## amorphous InGaZnO₄ with a low mass density of 5.53 g cm⁻³, In atom (neighbours O at 2.02, 2.10, 2.18 and 2.23 Å; H at 1.88 Å; nearest metal In at 3.24 Å; 1.88 Å from the defect) at an O vacancy holding two H (charge 0; as two H on metals; the missing O was bonded to 4 In; nearest metals In at 2.1 Å, In at 2.3 Å, In at 2.3 Å, In at 2.5 Å and Zn at 3.5 Å)
HSE06 ΔSCF on r²SCAN geometries results
remark: not checked against measurements; a learned potential made the glass; the structure isn't a minimum in HSE06
In 3d core-level binding energy shift relative to the In average in the defect-free film: 0.20 eV